First-principles data

1. P1 Sc1 Se1 (space group P4/nmm): DFT-HSE06 calculated energy gap between occupied and unoccupied states 0.000 eV
2. Cs2 H4 Ni1 (space group I4/mmm): MS0 (remark: doubtful: it includes the strain energy of another functional's geometry) E$_{f}$ -0.27 eV per atom